First-principles data

## anatase TiO2, Cl_O center
r2SCAN with HSE06 band edges results
remark: further charges may be stable
trap level Et − Ev (+/0): 3.63 eV